DFT results

formula, space group, system, theory, B0 [GPa]
BaIr2Ga5 intermetallic, Immm, -, MACE-MPA-0 (machine-learned potential), 41
Mo3Co3Al2 intermetallic, R32, -, MACE-MPA-0 (machine-learned potential), 210
Sc2CS, P-4m2, -, PET-OMat-S (machine-learned potential), 86
TiHfGe2O8, C2/m, at the lattice parameters of HfSnGe2O8, GGA-PBEsol, 184
strontium platinum silicide (Sr2Pt6Si), C2/m, -, PET-OMat-S (machine-learned potential), 127
Ba2PtNiSb2, P-6m2, -, MACE-MPA-0 (machine-learned potential), 50
LuHgSn2 intermetallic, P4/nmm, -, PET-OMAD-S (machine-learned potential), 65
Au3CuNi2Pt6Rh4, P1, -, MACE-MPA-0 (machine-learned potential), 205
strontium lead telluride (SrPb2Te3), Immm, at the lattice parameters of SrSn2Te3, GGA-PBEsol, 50
Zr2TiCrN4, Imma, -, SevenNet-l3i5 (machine-learned potential), 220
In3ScO6, R-3, on the lattice of Y3ScO6, MACE-MPA-0 (machine-learned potential), 93
calcium manganese iodide (Ca2MnI6), P-31m, -, r²SCAN+rVV10, 14
PdSiS, Pca21, -, r²SCAN, 126
Nb2Ag intermetallic, Cmmm, -, GGA-PBEsol, 169
LiScZrCoCu2Al3, Pm, -, PET-OMat-S (machine-learned potential), 93
Au4CuGa, Cmmm, -, r²SCAN, 144